Simulation summary

| compound | space group | case | theory | vacuum work function [eV] |
|---|---|---|---|---|
| CSi$_2$ | I4$_1$/amd | (1 1 0) surface, thickness t = 8.0 Å | LDA | 5.04 |
| CuNiSr$_2$ | - | film with its surfaces parallel to the (10$\bar{1}$0) planes, film thickness ~7 Å, plane indexed on the ordered lattice | PBEsol | 2.93 |
| Rh$_3$Ru$_4$ | P6$_3$/m | (0001) surface, thickness t = 10.7 Å | PBEsol | 5.26 |
| AuNb$_8$ | I4/mmm | (1 0 0) surface, thickness t = 19.3 Å | SOGGA | 3.83 |
| AgBaSn | P4/nmm | (1 0 0) surface, thickness t = 12.2 Å | HSE06 | 3.05 |
| Ga$_2$GeRh$_2$ | P$\bar{3}$m1 | (10$\bar{1}$0) surface, thickness t = 10.7 Å | AM05 | 4.32 |
| Al$_2$V$_5$ | C2/m | (1 0 0) surface, thickness t = 13.7 Å | r²SCAN | 3.96 |
| NiSSe | P2$_1$3 | (0 0 1) surface, thickness t = 11.3 Å | PBEsol | 4.90 |
| Co$_3$Ni$_2$ | R$\bar{3}$m | (0001) surface, thickness t = 10.0 Å | PBEsol | 5.10 |
| AlB$_6$Hf$_2$ | P6/mmm | (10$\bar{1}$0) surface, thickness t = 4.6 Å | r2SCAN+SOC | 4.26 |
| Ti5In4Ga | P4/mmm | (101) surface, 11.6 Å film | r²SCAN | 3.66 |
| GePd$_5$PtSi$_2$ | Amm2 | (0 1 0) surface, thickness t = 11.2 Å | HSE06 | 4.57 |